First-principles data

dissociation of Hf(O)H into HfH and O in the gas phase by PBE0-D3(BJ)//ωB97X-D3(BJ) (remark: not checked against measurements) → bond dissociation energy D_0 7.83 eV